Computed values

Q: What does r²SCAN give for SrLaTe2 [P-3m1]?
A: The net spin moment is 0.00 μ_B/atom.

Q: What does r²SCAN give for CuY₃GeSe₇ [P6₃]?
A: The net spin moment is 0.00 μ_B/atom.

Task: estimate the r2SCAN+U result for HfVI6 [P-31m].
Answer: net spin moment 0.00 μ_B/atom

Q: What does HSE06 give for orthorhombic TiY₂O₅?
A: The net spin moment is 0.00 μ_B/atom.

Task: estimate the r²SCAN result for Ga₂In₆PtO₈ [Fm-3m].
Answer: net spin moment 0.00 μ_B/atom

Task: estimate the r²SCAN result for ZnMg₅O₆ [C2/m].
Answer: net spin moment 0.00 μ_B/atom

Task: estimate the r2SCAN+U+rVV10 result for SrTe₂ [I4/mcm].
Answer: net spin moment 0.00 μ_B/atom

Task: estimate the r2SCAN+U result for FeLiRb₂F₆ [Fm-3m].
Answer: net spin moment 0.00 μ_B/atom